Sc2In3AlN6 (space group C2/m) was studied in PET-OMAD-S (machine-learned potential) (remark: without LO-TO splitting), where its highest zone-center phonon equals 615 cm⁻¹.
LaPtIn3 (space group I4mm) (+2% equibiaxial strain in (001), other strain components zero) was studied in HSE06 hybrid DFT (remark: without LO-TO splitting), where its highest zone-center phonon equals 181 cm⁻¹.